DFT results

A two-dimensional structure of Mg3Br4Cl2 was studied in PET-MAD-S 1.6 (machine-learned potential) (remark: doubtful: the cell and its end members may not have kept one structure), where its E_mix (reference: MgCl2 and MgBr2 sheets of the same type) equals 1.060 meV per atom.
A two-dimensional structure of Mg3BrCl5 was studied in PET-MAD-S 1.6 (machine-learned potential) (remark: doubtful: the cell and its end members may not have kept one structure), where its E_mix (reference: MgCl2 and MgBr2 sheets of the same type) equals 1.095 meV per atom.
Within PW91, a two-dimensional structure of Mg3Br5Cl (remark: doubtful: the cell and its end members may not have kept one structure) is found to have an E_mix (reference: MgCl2 and MgBr2 sheets of the same type) of 2.313 meV per atom.